First-principles data

DFT-HSE06 gives ordered In$_{0.5}$Al$_{0.5}$Se (space group I4/mcm) a calculated least direct gap of 0.32 eV and a calculated band gap with spin-orbit coupling of 0.10 eV.
DFT-HSE06 predicts that CsTe$_4$Y (space group P4/nbm) has a calculated least direct gap of 1.50 eV and a calculated band gap with spin-orbit coupling of 0.65 eV.
DFT-HSE06 predicts that the mercury beryllium telluride HgBeTe2 (space group P-4m2) has a calculated least direct gap of 1.53 eV and a calculated band gap with spin-orbit coupling of 0.92 eV.
DFT-HSE06 predicts that As$_5$BeGa$_4$Li (space group I$\bar{4}$) has a calculated least direct gap of 1.74 eV and a calculated band gap with spin-orbit coupling of 1.65 eV.
DFT-r2SCAN predicts that Mg3SeS2 (space group Immm) has a calculated least direct gap of 2.95 eV.
DFT-HSE06 gives BaS$_4$W (space group I4$_1$/acd) a calculated least direct gap of 2.78 eV and a calculated band gap with spin-orbit coupling of 2.78 eV.
DFT-HSE06 gives HfRuTe$_4$ (space group Pnma) a calculated least direct gap of 0.36 eV and a calculated band gap with spin-orbit coupling of 0.00 eV.
DFT-HSE06 gives C$_7$Y$_4$ (space group P2$_1$/c) a calculated least direct gap of 1.24 eV, a calculated band gap with spin-orbit coupling of 1.19 eV, a density of 4.62 g/cm³ and an energy above competing phases of -34 meV/atom.
DFT-HSE06 predicts that As$_2$K$_6$Pd (space group R$\bar{3}$m) has a calculated least direct gap of 0.51 eV and a calculated band gap with spin-orbit coupling of 0.43 eV.
DFT-r2SCAN predicts that N$_{13}$O$_{12}$YZr$_{15}$ (space group R3) has a calculated least direct gap of 2.41 eV.
As measured, CSi (cubic, F-43m) has a smallest direct gap of 6.0 eV (300 K). DFT-r2SCAN gives 2H-CSi a calculated least direct gap of 4.47 eV.
DFT-HSE06 predicts that Ag$_2$HgSSe$_3$Sn (space group Cm) has a calculated least direct gap of 0.60 eV and a calculated band gap with spin-orbit coupling of 0.54 eV.
DFT-HSE06 gives CsMgScSe3 (space group Cmcm) a calculated least direct gap of 2.96 eV and a calculated band gap with spin-orbit coupling of 2.66 eV.
DFT-HSE06 gives CsGa3Te4 (space group Cmmm) a calculated least direct gap of 1.60 eV.
r²SCANh predicts that Ag$_3$S$_4$V (space group I$\bar{4}$2m) has a calculated least direct gap of 1.55 eV, a calculated band gap with spin-orbit coupling of 1.03 eV, a density of 4.69 g/cm³ and an energy above competing phases of 18 meV/atom.
DFT-HSE06 gives Au$_3$Sb$_4$Y$_3$ (space group I$\bar{4}$3d) a calculated least direct gap of 1.11 eV.
DFT-HSE06 gives ordered GeSe$_{0.5}$S$_{1.5}$ (space group P2/c) a calculated least direct gap of 1.87 eV.
DFT-HSE06 predicts that CoIrP$_4$ (space group P2$_1$) has a calculated least direct gap of 1.42 eV and a calculated band gap with spin-orbit coupling of 1.08 eV.
DFT-HSE06 predicts that LaMgO$_6$SrTa (space group P2$_1$) has a calculated least direct gap of 5.98 eV, a density of 6.91 g/cm³ and an energy above competing phases of -12 meV/atom.
DFT-r2SCAN gives Bi$_2$MgSe$_4$ (space group P4$_1$22) a calculated least direct gap of 1.41 eV.
DFT-HSE06 predicts that BiAs3O6 (space group R-3m) has a calculated least direct gap of 4.82 eV, a calculated band gap with spin-orbit coupling of 4.34 eV, a density of 4.63 g/cm³ and an energy above competing phases of 28 meV/atom.
DFT-HSE06 predicts that La2B8O15 (space group P2/c) has a calculated least direct gap of 7.12 eV.
DFT-HSE06 gives Y2Zr5O13 (space group R3) a calculated least direct gap of 5.54 eV and a calculated band gap with spin-orbit coupling of 5.49 eV.
r²SCAN+U predicts that Ba$_2$CoO$_6$Sb (space group Amm2) has a calculated least direct gap of 0.85 eV.